First-principles data

According to rev-vdW-DF2, FePd2Cu intermetallic (space group P4/mmm, no. 123) (uniaxial strain ∥ [001]: +1.5%) has a net magnetic moment of 0.86 μB/atom.

According to HISS, titanium tantalum carbide (Ti3TaC) (space group Pm-3m, no. 221) has a density of states within about 0.2 eV of the Fermi level of 0.769 states/eV per atom.

At the MS1 level, MoRu intermetallic (space group Pmma, no. 51) shows a volume of 14.5 Å³/atom.

According to DFT-HSE06, Sr2Ag3In intermetallic (space group Cm, no. 8) has a bulk modulus of 38 GPa.

At the PET-OMAD-S (machine-learned potential) level, titanium zirconium carbide (TiZrC) (space group P3m1, no. 156) shows a formation energy of -0.65 eV/atom.

At the r²SCAN+D3(BJ) level, ilmenite-type MgGeO3 (space group R-3, no. 148) (uniaxial strain ∥ [0001]: -3%) shows an energy relative to the unstrained cell of 7.980 meV/atom and a uniaxial stress, positive in tension of -8.877 GPa.

At the PET-OMAD-S (machine-learned potential) level, silver indium aluminum selenide (AgIn4AlSe8) (space group P-42m, no. 111) shows a lowest optical phonon at the zone centre (negative if imaginary) of 36.13 cm⁻¹, a mean lattice thermal conductivity at 300 K of 1.585 W/(m K), a lattice thermal conductivity across the c axis at 300 K of 1.937 W/(m K), a lattice thermal conductivity along the c axis at 300 K of 0.882 W/(m K) and a mean lattice thermal conductivity at 300 K with a single isotope of each element of 1.596 W/(m K).

According to DFT-HSE06, In2AlGaS4 (space group I-42m) has a lowest optical phonon at the zone centre (negative if imaginary) of -59.00 cm⁻¹.

According to SCAN+rVV10, sodium magnesium mercury fluoride (Na2MgHgF6) (space group R3, no. 146) has a formation energy of -2.83 eV/atom.

At the rev-vdW-DF2 level, ScNiAl intermetallic (space group P-62m, no. 189) shows a formation energy of -0.66 eV/atom.

At the SevenNet-l3i5 (machine-learned potential) level, nickel zinc arsenide (NiZnAs) (space group P4/nmm, no. 129) shows a formation energy of -0.22 eV/atom.

According to DFT-r2SCAN, InAl2As2Bi (space group P3m1, no. 156) (constrained to the InAl2As2Sb lattice) has a lowest optical phonon at the zone centre (negative if imaginary) of 34.24 cm⁻¹.